Task: estimate the HSE06 hybrid DFT result for LaLuCu2O5 (space group Cm) (remark: doubtful: it includes the strain energy of another functional's geometry).
Answer: La₂Cu₂O₅–Lu₂Cu₂O₅ mixing energy (C2/m endmembers as reference) 11.29 meV/atom